Simulation summary

compound & symmetry & theory & formation energy from the elements [eV per atom] & expt. \\
\hline
Ti4Hg2Zn3 & I4/mmm, No. 139 & r²SCAN & -0.2 & - \\
Bi2Cr5O18 & C2, No. 5 & r2SCAN+rVV10 & -1.7 & - \\
MgHf22MoO24N16 & Pmm2, No. 25 & r2SCANh & -2.9 & - \\
Ca7Ag24CuF48 & Cm, No. 8 & r²SCAN & -2.0 & - \\
Ti7B4O3 & Immm, No. 71 & r²SCAN & -1.7 & - \\
CrTiTaO6 & Pc, No. 7 & r2SCAN+U & -3.0 & - \\
ordered NbSe0.5S2.5 & P-1, No. 2 & r2SCAN+rVV10 & -0.9 & - \\
Rb2LiGe3As & P213 & HSE & -0.3 & - \\
La3GdW6O24 & C2, No. 5 & r²SCAN & -2.8 & - \\
Zr2AlGe2Sb & Cmcm, No. 63 & r²SCAN & -0.6 & - \\
Pd3Pt3SiSb2 & P-62m, No. 189 & r²SCAN & -0.5 & - \\
Mg2ZrSn2Se8 & P212121, No. 19 & r²SCAN & -1.0 & - \\
Ce2ZnZr5N10 & Cm, No. 8 & r²SCAN & -1.6 & - \\
CaZnO2 & R-3m & HSEsol & -2.1 & - \\
Al4As6O21 & P-62c, No. 190 & r²SCAN & -1.9 & - \\
CsSc11Te8Se8 & R-3m, No. 166 & r2SCAN+rVV10 & -1.7 & - \\
Mg16Se13S3 & P63/mmc & r²SCAN & -1.5 & - \\
AlB & Cmcm, No. 63 & r²SCAN & 0.1 & - \\
Y4Ta12O35Se & Cm, No. 8 & r2SCANh & -3.2 & - \\
rock-salt TiC & Fm-3m & r²SCAN & -1.0 & formation enthalpy -184.1 kJ/mol, or -0.954 eV/atom (298.15 K, oxygen bomb calorimetry) \\
B6AsP5 & C222, No. 21 & r²SCAN & -0.4 & - \\
Er3O3SeCl & R-3m, No. 166 & vdW-DF-cx & -3.3 & - \\
Na4Mg3CdH12 & P21/c & r²SCAN & -0.2 & - \\
CaIr2Si & Cmcm, No. 63 & r²SCAN & -0.5 & - \\